Simulation summary

Within r2SCAN, B at the coincidence interface of Ir(111) with Ta-terminated WC-type TaN(0001) (one solute atom per 1.02 nm², matched at 16:13 surface cells, rotated by 13.9°, TaN strained by 2.7% and 2.7%) (remark: not checked against measurements; an idealized interface, with no sites tried inside the TaN; the host has moments that may be an artifact; the conductor would break within itself first) is found to have a free-surface segregation energy from an interstitial site in bulk Ir (negative if bound), solute on the TaN fracture surface of -1.30 eV.